We ran DFT (LDA) on InSc2GaO6 (#146) (remark: doubtful: it includes the strain energy of another functional's geometry) and found that its E_mix (ref. InGa3O6 and InSc3O6, both R3) is 21.81 meV atom⁻¹.